We ran LDA on the (30-31) surface of TaPd3 [P63/mmc] and found that its work function is 5.2 eV.

When the (100) surface of Mg2Sn3Se7S [P213] is calculated with r2SCAN+rVV10, the ionization energy is 6.0 eV.